DFT results

| Compound | Case | Theory | Remark | Result |
|---|---|---|---|---|
| rearranged form of bare monoclinic HfO2(001), then modified (O replaced by 2 F: 0.9 per nm²) | recoil ejection of HfF from the surface, kick along the outward normal to the group HfF as a whole with ligands that it shared with its neighbours, which has 6 Hf-O and 1 F-Hf bonds to the surface and whose Hf lies 1.42 Å below the highest atom, 1.06 nm² cell at 0 K, one trajectory after a recoil of 23.85 eV | r2SCAN molecular dynamics | - | potential energy gain after 100.01 fs 14.22 eV; potential energy gain after 122.41 fs 14.39 eV; potential energy gain after 149.62 fs 15.33 eV; potential energy gain after 179.3 fs 15.16 eV; potential energy gain after 211.15 fs 15.70 eV; potential energy gain after 259.93 fs 18.00 eV |
| α-cristobalite SiO2(101) with 4.9 single silanols per nm² | those unreacted O-H bonds that were held in place (6 per cell) around the step O-Hf(OMe)3* + H2O → O-Hf(OH)(OMe)2* + MeOH (earlier: Hf(OMe)4 monomer binds at O-H and loses OMe as MeOH), 1.6 nm² cell | finite-field PBEsol | not checked against measurements; each bond is taken as a local mode | integrated molar absorption coefficient summed over their IR stretching bands (before the step, field normal to the surface) 574 km/mol |